Simulation summary

## NbOF2 [C2]
r²SCAN results
ΔEf: -2.98 eV atom⁻¹